First-principles data

tetragonal Hf4RhAl in I422, No. 97 / r²SCAN / real relative permittivity (n² − k²) at 633 nm -7.8 / imaginary relative permittivity (2nk) at 633 nm 17
monoclinic Pd5Pt2Cu5 in C2/m, No. 12 / r²SCAN / real relative permittivity (n² − k²) at 633 nm -11 / imaginary relative permittivity (2nk) at 633 nm 20
rhombohedral La3Ni8Ag in R3m, No. 160 / r²SCAN / real relative permittivity (n² − k²) at 633 nm 0.86 / imaginary relative permittivity (2nk) at 633 nm 22
cubic CaMg in Pm-3m, No. 221 / r²SCAN / real relative permittivity (n² − k²) at 633 nm -6.3 / imaginary relative permittivity (2nk) at 633 nm 9.0
tetragonal La2Pd5Ga in I4mm, No. 107 / r²SCAN / real relative permittivity (n² − k²) at 633 nm -0.81 / imaginary relative permittivity (2nk) at 633 nm 16
cubic ZrNiZnAl in F-43m, No. 216 / r²SCAN / real relative permittivity (n² − k²) at 633 nm 3.2 / imaginary relative permittivity (2nk) at 633 nm 16
tetragonal YbIrGe3 in I4mm, No. 107 / r²SCAN / real relative permittivity (n² − k²) at 633 nm -8.1 / imaginary relative permittivity (2nk) at 633 nm 22
monoclinic Ba3Au2Ga4 in C2/m, No. 12 / r²SCAN / real relative permittivity (n² − k²) at 633 nm -6.0 / imaginary relative permittivity (2nk) at 633 nm 11